Computed values

Within G0W0@r2SCAN, YAl(BO3)2 (space group R-3, no. 148) is found to have a lowest direct QP gap from one-shot GW starting from r2SCAN of 8.93 eV and an energy of the minimum direct gap above Eg in r²SCAN-based G₀W₀ of 0.12 eV.

Within G0W0@r2SCAN, zircon-type scandium arsenate is found to have a lowest direct QP gap from one-shot GW starting from r2SCAN of 6.88 eV and an energy of the minimum direct gap above Eg in r²SCAN-based G₀W₀ of 0.00 eV.

Within G0W0@r2SCAN, ZnBe2O3 (space group Cc, no. 9) is found to have a lowest direct QP gap from one-shot GW starting from r2SCAN of 6.57 eV.

Within G0W0@r2SCAN, Cs2SnBr2Cl4 (space group I4/mmm) (start: r²SCAN) is found to have a lowest direct QP gap from one-shot GW starting from r2SCAN of 4.58 eV and an energy of the minimum direct gap above Eg in r²SCAN-based G₀W₀ of 0.00 eV.

Hf2CO2 (space group P-3m1, no. 164) was studied in G0W0@r2SCAN, where its lowest direct QP gap from one-shot GW starting from r2SCAN equals 2.82 eV and its energy of the minimum direct gap above Eg in r²SCAN-based G₀W₀ equals 1.17 eV.

Within G0W0@r2SCAN, Sr3BN3 (space group P4/mmm, no. 123) (start: r²SCAN) is found to have a lowest direct QP gap from one-shot GW starting from r2SCAN of 1.60 eV and an energy of the minimum direct gap above Eg in r²SCAN-based G₀W₀ of 0.01 eV.

Within G0W0@r2SCAN, orthorhombic silicon disulfide (start: r²SCAN) is found to have a lowest direct QP gap from one-shot GW starting from r2SCAN of 5.60 eV and an energy of the minimum direct gap above Eg in r²SCAN-based G₀W₀ of 0.37 eV.

Within G0W0@r2SCAN, Zr2Br6Cl (space group C2/m, no. 12) (start: r²SCAN) is found to have a lowest direct QP gap from one-shot GW starting from r2SCAN of 1.81 eV and an energy of the minimum direct gap above Eg in r²SCAN-based G₀W₀ of 0.13 eV.

Within G0W0@r2SCAN, MgAlBO4 (space group Pnma, no. 62) (start: r²SCAN) is found to have a lowest direct QP gap from one-shot GW starting from r2SCAN of 10.04 eV and an energy of the minimum direct gap above Eg in r²SCAN-based G₀W₀ of 0.10 eV.

Within G0W0@r2SCAN, ordered Hg0.5Zn0.5O (space group R-3m, no. 166) (start: r²SCAN) is found to have a lowest direct QP gap from one-shot GW starting from r2SCAN of 2.31 eV and an energy of the minimum direct gap above Eg in r²SCAN-based G₀W₀ of 0.06 eV.

Within G0W0@r2SCAN, CdBe3Se4 (space group I-42m, no. 121) is found to have a lowest direct QP gap from one-shot GW starting from r2SCAN of 4.21 eV and an energy of the minimum direct gap above Eg in r²SCAN-based G₀W₀ of 0.00 eV.

Ca3CdS4 (space group Pm-3m) was studied in G0W0@r2SCAN, where its lowest direct QP gap from one-shot GW starting from r2SCAN equals 1.98 eV and its energy of the minimum direct gap above Eg in r²SCAN-based G₀W₀ equals 0.40 eV.

Within G0W0@r2SCAN, Zn3S2F2 (space group I-4m2, no. 119) (start: r²SCAN) is found to have a lowest direct QP gap from one-shot GW starting from r2SCAN of 4.24 eV and an energy of the minimum direct gap above Eg in r²SCAN-based G₀W₀ of 0.00 eV.

Within G0W0@r2SCAN, Sc2O2Se (space group P-3m1, no. 164) (start: r²SCAN) is found to have a lowest direct QP gap from one-shot GW starting from r2SCAN of 3.45 eV and an energy of the minimum direct gap above Eg in r²SCAN-based G₀W₀ of 0.66 eV.

Within G0W0@r2SCAN, CaSbO2I (space group Cmcm) (start: r²SCAN) is found to have a lowest direct QP gap from one-shot GW starting from r2SCAN of 4.73 eV and an energy of the minimum direct gap above Eg in r²SCAN-based G₀W₀ of 0.43 eV.

NaMg5O5F (space group P4/mmm, no. 123) was studied in G0W0@r2SCAN, where its lowest direct QP gap from one-shot GW starting from r2SCAN equals 7.87 eV and its energy of the minimum direct gap above Eg in r²SCAN-based G₀W₀ equals 0.00 eV.

Within G0W0@r2SCAN, Sr2GaTaO6 (space group I4/m) is found to have a lowest direct QP gap from one-shot GW starting from r2SCAN of 6.32 eV and an energy of the minimum direct gap above Eg in r²SCAN-based G₀W₀ of 0.00 eV.

Within G0W0@r2SCAN, ordered K0.5Na0.5ZnP (space group P-3m1, no. 164) (start: r²SCAN) is found to have a lowest direct QP gap from one-shot GW starting from r2SCAN of 2.18 eV and an energy of the minimum direct gap above Eg in r²SCAN-based G₀W₀ of 0.00 eV.

Within G0W0@r2SCAN, InTiSBr5 (space group P2/m) (start: r²SCAN) is found to have a lowest direct QP gap from one-shot GW starting from r2SCAN of 3.28 eV and an energy of the minimum direct gap above Eg in r²SCAN-based G₀W₀ of 0.06 eV.

Within G0W0@r2SCAN, MgGaF3 (space group Pm-3m) is found to have a lowest direct QP gap from one-shot GW starting from r2SCAN of 6.61 eV and an energy of the minimum direct gap above Eg in r²SCAN-based G₀W₀ of 0.03 eV.

Within G0W0@r2SCAN, Sr3SnSe4 (space group R-3m) (start: r²SCAN) is found to have a lowest direct QP gap from one-shot GW starting from r2SCAN of 2.52 eV and an energy of the minimum direct gap above Eg in r²SCAN-based G₀W₀ of 0.00 eV.